{"formula": "RuOF(a) → RuF(a) + O(a) on the Ru(0001) facet", "xc": "rev-vdW-DF2", "Ru-O separation at the saddle point for the dissociating bond [Å]": 2.31, "ν_imag of the transition state (magnitude, slab frozen) [cm⁻¹]": 226, "total net Bader charge of the adsorbed species in the TS geometry [e]": -0.79, "ZPE correction to Ea,fwd [eV]": -0.02}